First-principles data

Compound  Case  Theory  Remark  Nearest-neighbour C–As distance, charge state -2 [angstrom]
alpha-arsenic tritelluride  C interstitial  DD-RSH-CAM  this charge state isn't settled  1.95